DFT results

Crystal & System & Method & Remark & Upper limit of log10 of the uptake rate on Ru(0001) over that on Al2O3 (150 °C) & Upper limit of log10 of the uptake rate on Ru(0001) over that on Al2O3 (250 °C) & Upper limit of log10 of the uptake rate on Ru(0001) over that on Al2O3 (350 °C) \\
\hline
pristine Ru(0001) compared to a-Al₂O₃ with a surface OH density of 7.2 per nm² & initial uptake of (benzene)(1,3-cyclohexadiene)ruthenium with no inhibitor, precursor pressure of 10 Pa & transition-state theory on r2SCAN+rVV10 (no better than guessing on published processes) & this method missed its lab check on sticking probabilities; first steps on ideal surfaces, not a film's selectivity; one patch of a glass that a learned potential made; the limits are for a further step that takes 1 s or no time; the slab has a lower form; this approach missed its lab check on selectivity; uptake on Al2O3 may be too low; uptake on Ru(0001) may be too high & 7.3 & 9.6 & 11.2 \\